{"compound": "nitrided SiO2 on the polar faces of 4H-SiC", "system": "O atom (bonded to 2 Si at 1.59 to 1.60 Å with an angle of 139°; 4.8 Å from the defect's centre; 3.5 Å into the amorphous SiO2 from the interface at the C face (000-1) of 4H-SiC) at an O vacancy (charge 0; 4.3 Å into the amorphous SiO2 from the interface at the C face (000-1) of 4H-SiC) in a stack", "method": "HSE06 hybrid DFT", "remark": "one small model of the interface", "IAO partial charge on O in the ground state [e]": -0.93}
{"compound": "amorphous HfO2 on amorphous SiO2", "system": "O atom (bonded to 1 H at 0.96 Å and 3 Hf at 2.21 to 2.62 Å; bonded to the added H; 1.7 Å into the amorphous HfO2 from the interface) at an O vacancy with added H (charge +3; 0.9 Å into the amorphous HfO2 from the interface) in a stack", "method": "HSE06 hybrid DFT", "remark": "one small model of the interface; includes a wider rearrangement of the stack; atoms move off their sites; the passivant doesn't stay bonded at the defect", "IAO partial charge on O in the ground state [e]": -0.82}
{"compound": "amorphous La2O3 on amorphous HfO2", "system": "O atom (bonded to 5 La at 2.37 to 2.90 Å; 6.0 Å from the defect's centre; 5.0 Å into the amorphous La2O3 from the other interface) at an O vacancy (charge 0; 3.5 Å into the amorphous La2O3 from the interface) in a stack", "method": "HSE06 hybrid DFT", "remark": "one small model of the interface; includes a wider rearrangement of the stack; atoms move off their sites; the atoms were relaxed in a higher electronic state", "IAO partial charge on O in the ground state [e]": -0.75}
{"compound": "amorphous HfO2 film on amorphous In3GaZn2O8", "system": "O atom (bonded to 3 Hf at 2.03 to 2.14 Å; 2.7 Å from the defect's centre; 4.0 Å into the amorphous HfO2 from the interface) at interstitial O (charge -2; 2.7 Å into the amorphous HfO2 from the interface) in a stack", "method": "HSE06 hybrid DFT", "remark": "one small model of the interface; includes a wider rearrangement of the stack; atoms move off their sites", "IAO partial charge on O in the ground state [e]": -0.77}
{"compound": "amorphous Al2O3 film on amorphous InGa3Zn2O8", "system": "O atom (bonded to 3 Al at 1.83 to 2.06 Å and 1 Sn at 2.18 Å; bonded to the added Sn; 2.0 Å into the amorphous Al2O3 from the interface) at Sn on Ga's site with added H (charge +2; 0.6 Å into the amorphous InGa3Zn2O8 from the interface) in a stack", "method": "HSE06 hybrid DFT", "remark": "one small model of the interface; includes a wider rearrangement of the stack; an unsure alignment", "IAO partial charge on O in the ground state [e]": -0.84}
{"compound": "SiO2 on strained Si0.5Ge0.5(001) lattice-matched in plane to Si", "system": "O atom (bonded to 2 Si at 1.64 to 1.65 Å with an angle of 157°; 2.6 Å from the defect's centre; 2.2 Å into the amorphous SiO2 from the interface) at an O vacancy (charge 0; 3.0 Å into the amorphous SiO2 from the interface) in a stack", "method": "HSE06 hybrid DFT", "remark": "one small model of the interface; the alloy is an ordered stand-in", "IAO partial charge on O in the ground state [e]": -0.91}